{"compound": "Sb-doped m-ZrO2 (P21/c), 6.25 cat% Sb, with 1.56% compensating O vacancies", "system": "zero pressure, one Zr30Sb2O63 SQS", "method": "r²SCAN+rVV10", "monoclinic angle β [deg]": 98.9, "crystal volume per cation-sublattice site [Å3]": 35.34}
{"compound": "reaction CH2C* + O* → CHC* + OH* on the Mo(110) surface", "method": "harmonic transition-state theory on rev-vdW-DF2", "remark": "this method missed its lab check on barriers; only an estimate, as no saddle converged", "log10 k_fwd (s⁻¹ per site, unit coverages) at 200 °C": 3.0, "log10 k_fwd (s⁻¹ per site, unit coverages) at 300 °C": 4.7, "log10 k_fwd (s⁻¹ per site, unit coverages) at 400 °C": 5.9, "lg(k_rev/s⁻¹) at 300 °C, site-normalised, unit coverages": 6.6}
{"compound": "clean W(110) surface", "system": "Cl atom (bonded to 3 W of the surface; one of 2 alike) of reacted TiCl4 (split into Cl2Ti (on W) and 2 × Cl (on W)), θ = 0.88 nm⁻²", "method": "PBEsol ΔSCF on r²SCAN+rVV10 geometries", "remark": "not checked against measurements; other products may be lower", "ΔE_B(Cl 2p3/2) relative to Ti-bonded Cl in TiCl4 gas with the surface's pre-adsorption work function added [eV]": -1.45}
{"compound": "amorphous HfO2", "system": "one H2O molecule, at one cell's lowest site, centred 2.21 Å from the nearest atom of the undisturbed glass, closest contact H to O 1.47 Å, at rest", "method": "r²SCAN+rVV10", "remark": "a learned potential made the glass; bonds of the glass change; for the intact gas, which may also react with the glass", "largest harmonic wavenumber of the guest species with the host immobilized [cm^-1]": 3230, "harmonic wavenumber ν̃ of the 2nd highest guest mode in a rigid glass matrix [cm^-1]": 2480, "ω_harm of the guest (3rd highest mode, fixed host) [cm^-1]": 1650, "guest harm. vib. freq. (4th highest, glass fixed) [cm^-1]": 1150, "guest harm. vib. freq. (5th highest, glass fixed) [cm^-1]": 980, "guest harm. vib. freq. (6th highest, glass fixed) [cm^-1]": 880}